Formula & Symmetry & System & Theory & Result \\
\hline
stannite Cu2ZnGeS4 & I-42m & +3% shear strain between [001] and [100] & SOGGA & median energy of the optical transitions 4.266 eV \\
BiSeI & P21/m & - & r2SCAN+D4 & median energy of the optical transitions 3.920 eV \\
SrAsH & R3m & -1.5% biaxial strain in the (0001) plane & HSE06+BSE & median energy of the optical transitions 3.921 eV \\
ScSiO & No. 166 & keeping the YSiO lattice & GGA-PBEsol & median energy of the optical transitions 2.928 eV \\
SrBi2S4 & Cmcm & - & MS-B86bl & median energy of the optical transitions 3.556 eV \\
Au4CdHgBr8 & Amm2 & - & r²SCAN & median energy of the optical transitions 6.263 eV \\
CaPb4S5 & I4/m & - & SCAN & median energy of the optical transitions 3.549 eV \\
Ba$_{2}$BiTaO$_{6}$ & No. 148 & at a pressure of 2 GPa & GGA-PBEsol & median energy of the optical transitions 6.515 eV \\
Ca3Ga2O6 & I4/mmm & +1% uniaxial strain along [100] & GGA-PBEsol & median energy of the optical transitions 8.158 eV; energy relative to the unstrained cell 0.083 meV/atom; uniaxial stress, positive in tension 0.263 GPa \\
GeCl$_{3}$ & No. 148 & - & G0W0+BSE & median energy of the optical transitions 10.96 eV \\
monoclinic fergusonite lutetium orthoniobate & - & +4.5% biaxial (001) strain at constant perpendicular cell length & GGA-PBEsol & median energy of the optical transitions 7.812 eV; energy relative to the unstrained cell 41.28 meV/atom; mean in-plane stress, positive in tension 11.38 GPa \\
HfV$_{2}$WO$_{10}$ & No. 75 & at a pressure of 2.5 GPa & GGA-PBEsol & median energy of the optical transitions 5.356 eV \\